DFT results

When AuCu3-type ScIn3 (Pm-3m) (-3.6% uniaxial strain along [111]) is calculated with DFT (r2SCAN), the theoretical band gap is 0.0 eV.

We ran HSE06@PBE on tetragonal CsLaSb2O7 (P4/mmm) and found that its theoretical band gap is 1.8 eV.

When antiperovskite Cr3PtN (no spin) is calculated with rSCAN, the theoretical band gap is 0.0 eV.

We ran DFT-PBE on MgCdZn3Te5 (R3m) and found that its theoretical band gap is 0.8 eV.